Simulation summary

Sn3Te4 in R-3m was studied in r2SCAN+rVV10, where its shear modulus μ equals 10.2 GPa, its Young's modulus of elasticity equals 27.7 GPa, its Poisson's ratio σ equals 0.36, its density equals 6.44 g/cc, its bulk modulus B equals 31.5 GPa and its A^U equals 0.38. Pb8Zn(BO3)6 in R-3 was studied in r2SCAN meta-GGA, where its atomic volume equals 14.7 Å^3/atom.